[r2SCAN+D4+SOC] Sr2Cu (space group I4/mcm, no. 140), (101) slab, film thickness 10.3 Å: density of states within about 0.2 eV of the Fermi energy = 0.826 states/eV per atom
[HSE] Mn3Ge (space group Pm-3m, no. 221), (311) slab, film thickness 6.5 Å (remark: doubtful): vacuum work function = 4.0 eV
[PBEsol+DMFT] Hf3VN4 (space group R-3m, no. 166): long-time d-shell moment in the paramagnet (maximum over sites) = 0.661 μ_B, largest instantaneous d-shell magnetic moment = 1.853 μ_B
[r²SCAN] BaLaSiGe (space group Cmc21): D_calc = 5.262 g/cm3, mean nearest-neighbour (NN) spacing = 2.918 Å, cell parameter a = 4.686 Å, lattice parameter b = 14.92 Å, unit-cell edge length c = 6.805 Å, mean bond length at the Si site for 2-fold coordination = 2.535 Å
[HSE] Pb3Se2Te (space group P-3m1, no. 164): mean atomic volume = 31 Å³/atom
[HSE] ordered MoS0.5Te1.5 (space group Pmn2_1, no. 31), two-dimensional crystal, 1 monolayer: calculated E_gap = 1.6 eV
[r2SCAN-L] Ru3CoNi2Al6 (space group I4/mmm, no. 139), neutral Al-on-Ru antisite (Al_Ru) (site 2 of 2), 24-atom simulation cell, with respect to the elemental phases (remark: doubtful: it includes the strain energy of another functional's geometry): defect formation energy = 2.1 eV
[DFT-LDA] MgGeAsP (space group I2_12_12_1, no. 24): orientationally averaged effective hole mass (harmonic average) = 0.210 mₑ
[optB88-vdW] Zr2TiS4Se2 (space group Cm, no. 8), two-dimensional crystal, 2-layer slab: EA = 5.7 eV
[optPBE-vdW] MgY2Sc (space group P4/mmm), (110) surface, 12.4 Å film: density of states within about 0.2 eV of the Fermi energy = 1.776 states/eV per atom
[r²SCAN] L12 MnNi3, substitutional vanadium impurity at the Mn site, substitution level 1/8 (remark: doubtful): density of states within about 0.4 eV of the Fermi energy = 0.612 states/eV per atom, near-EF spin polarization = -22.76 %, cell spin magnetic moment = 38.78 μ_B, maximum spin magnetic moment on a single atom = 3.674 μ_B
[HISS] HfZrCS (space group P-3m1, no. 164), neutral S-on-C antisite (S_C) (next to 6 Zr), 32 atoms per supercell: density of states within about 0.4 eV of the Fermi energy = 0.217 states/eV per atom
[rVV10] Pt3GaO8 (space group R-3m, no. 166): density of states within about 0.4 eV of the Fermi energy = 0.635 states/eV per atom
[GGA-PBEsol] ordered W0.1Mo0.9 (space group P4/mmm, no. 123), (110) slab, film thickness 6.6 Å: specific surface energy = 3.2 J/m^2
[r²SCAN] Nb2W3Mo2 (space group R-3m, no. 166), neutral W vacancy (V_W) (next to 1 Mo, 3 Nb and 4 W), 28-atom simulation cell, with respect to the elemental phases: defect formation energy = 4.3 eV
[PET-OMat-S (machine-learned potential)] ordered CdS0.6Te0.4 (space group Imm2, no. 44), (100) slab, film thickness 4.3 Å: specific surface energy = 0.2 J/m^2
[DFT-LDA] Ti8C4N3O (space group R-3m, no. 166), substitutional Cl impurity at the C site (Cl_C) (site 1 of 2), substitution level 1/8: density of states within about 0.4 eV of the Fermi energy = 0.374 states/eV per atom
[SG4] PdAu2 (space group R-3m, no. 166), (10-11) slab, film thickness 6.1 Å (remark: doubtful: it includes the strain energy of another functional's geometry): specific surface energy = 1.6 J/m^2
[GGA-PBEsol] monoclinic ZnWO4, substitutional Ir impurity at the Zn site (Ir_Zn), substitution level 1/4 (remark: doubtful): cell spin magnetic moment = 0.171 μ_B, maximum spin magnetic moment on a single atom = 0.035 μ_B
[r²SCAN] Ca3AgGa3Sn2 (space group P-62m, no. 189), (10-10) slab, film thickness 12.5 Å: specific surface energy = 0.8 J/m^2
[DFT-LDA] TaPd3 (space group P21/m): density of states within about 0.4 eV of the Fermi energy = 0.448 states/eV per atom
[rev-vdW-DF2] TiMoS3Se (space group R3m), neutral Mo vacancy, 24-atom cell: mean outward relaxation of the nearest neighbours around the defect = 0.023 Å, maximum host-atom displacement Δr_max = 0.387 Å
[GGA-PBEsol] CrIrGa2 (space group Fm-3m, no. 225), (110) slab, film thickness 8.5 Å: vacuum work function = 4.8 eV
[GGA-PBEsol] CoAl5 (space group P3m1), neutral N interstitial, 48-atom cell, Co-rich: defect formation energy = -0.6 eV